DFT results

Task: estimate the HSE06 with spin–orbit coupling result for the interface of GaAs0.6875P0.3125 with ZnSe on Ge(110) (remark: this method failed a lab check: barrier for electrons).
Answer: electron barrier from the first layer into the second -0.0368 eV